According to HSE06 hybrid DFT, an interstitial N atom (N<sub>i</sub>) in trigonal YOF (remark: a lower state may be missing; the guest may have taken a host atom's site; the host's gap may be too narrow; this method missed its lab check) has a charge-state transition level (-/3-) referenced to the VBM of 4.11 eV and a charge-state transition level (-/3-) under the CBM of 2.52 eV.